DFT results

formula & symmetry & case & method & remark & energy referenced to the solution from a ferromagnetic initial guess [meV per Mn atom] \\
\hline
trigonal Mn3CdTe4 & P-3m1, trigonal & non-spin-polarized & PBEsol & doubtful: it includes the strain energy of another functional's geometry & 345.0 \\
rhombohedral MnNaK3Cl6 & R-3c, rhombohedral & non-spin-polarized & LDA & - & 1633 \\
hexagonal manganese bismuth (MnBi) & P63/mmc, hexagonal & (0001)-layered antiferromagnetic order & RPBE & doubtful: it includes the strain energy of another functional's geometry & 151.8 \\
hexagonal MnNa6Te4 & P63mc, hexagonal & non-spin-polarized & RPBE & doubtful: it includes the strain energy of another functional's geometry & 3377 \\
cubic ordered Mn3In0.5Ga0.5C & Fm-3m, cubic & non-spin-polarized & LDA & doubtful: it includes the strain energy of another functional's geometry & 85.59 \\
orthorhombic calcium manganate (CaMnO3) & Pnma, orthorhombic & non-spin-polarized & PBEsol & doubtful: it includes the strain energy of another functional's geometry & 893.9 \\
SrMn2As2 & P-3m1 & no spin & r2SCAN & doubtful: it includes the strain energy of another functional's geometry & 968.9 \\
rhodochrosite (manganese(II) carbonate) & - & non-spin-polarized & PBE+U & doubtful: it includes the strain energy of another functional's geometry & 4199 \\